RPBE ΔSCF on r2SCAN+rVV10 geometries predicts that a surface Mo atom (bonded to O and 10 Mo, and to O of the adsorbate; 1.1 Å below the adsorbate-free surface's top heavy atom; one of 2 alike) beside intact adsorbed Si(OEt)4 on Mo(110), with half a layer of O in threefold hollows (2×1) (coverage 0.89 per nm²) (remark: its lab check passed, but had no case like this; at best metastable, as a reacted form is lower) has a core-level Mo 3d5/2 binding energy (from the Fermi level, calibrated to one measured line) of 228.06 eV and a core-level Mo 3d5/2 binding-energy shift (relative to the substrate's own line) of 0.16 eV.